CdK$_2$Ge [Cmcm] was studied in r2SCAN meta-GGA, where its theoretical VBM–CBM gap equals 0.22 eV. SiC [P3m1] (-1% uniaxial strain along [1-100]) was studied in EV93, where its onset of the high-absorption region (α ≥ 10/μm) equals 4.769 eV, its reflectance at 589 nm equals 21.40 %, its refractive index n (λ = 589 nm) equals 2.722, its extinction coefficient κ (λ = 589 nm) equals 0.000, its refractive index n (λ = 193 nm) equals 3.957 and its extinction coefficient κ (λ = 193 nm) equals 1.545. Experiment gives unstrained SiC (phase not stated) a refractive index of 2.7 (at 488 nm, 298 K). Within TM, PtCo$_8$ [I4/mmm] is found to have a magnetization M of 1.60 μB/atom. Within PET-OMAD-S (machine-learned potential), ZnHgCd$_4$S$_6$ [P3m1] (remark: without LO-TO splitting) is found to have a highest Γ-point phonon frequency of 317 cm-1. Rh2ZnPdBi8 [Cmmm] was studied in HSE06 hybrid DFT (remark: doubtful: it includes the strain energy of another functional's geometry), where its ΔE vs. I4/mmm order equals 4.533 meV/atom. LuLaO$_3$ [R-3c] was studied in DFT (PBEsol), where its atomic volume equals 14.5 Å^3/atom. Ga$_3$InSb$_3$As [R3m] was studied in r2SCAN meta-GGA, where its cell parameter a equals 4.336 Å, its lattice parameter c equals 42.40 Å, its theoretical density equals 5.514 g/cc, its mean nearest-neighbour distance equals 2.605 Å, its shortest Ga–neighbor distance in the first coordination shell equals 2.457 Å and its maximum first-shell Ga–neighbour separation r$_{max}$ equals 2.656 Å. Within LDA (VWN), SnMg$_6$O$_8$ [Fm-3m] is found to have a theoretical minimum vertical band gap of 3.841 eV. Within vdW-DF-C09, MoTa$_2$Se$_2$Te$_4$ [P3m1] is found to have a DOS near E$_F$ (about ±0.2 eV) of 0.719 states/eV per atom. Ni$_2$Y$_7$TeSe [Imm2] was studied in r2SCAN meta-GGA, where its DOS near E$_F$ (about ±0.4 eV) equals 0.833 states/eV per atom. C$_8$H$_{10}$N$_{14}$O$_4$ [P-1] (-1% (001) biaxial strain) was studied in rVV10 (remark: doubtful), where its m$_e$* equals 2.90 m₀. Within DFT (PBEsol), HgCoF$_2$ [R-3m] (parallel spin configuration) is found to have an atomic volume of 14.9 Å^3/atom. MgCdZnSe2S [P1] (P1 order with 56% unlike pairs) was studied in r2SCAN meta-GGA, where its m$_e$* equals 0.17 m₀. Within PET-OMAD-S (machine-learned potential), Sc4LaZn [Pmma] is found to have an incompressibility of 45 GPa. CoRu$_3$V$_4$ [P4/mmm] was studied in SevenNet-0 (machine-learned potential), where its atomic volume equals 13.2 Å^3/atom. Within r2SCAN+D3(BJ), HAlS$_2$ [Pmn2$_1$] is found to have a theoretical minimum vertical band gap of 2.198 eV.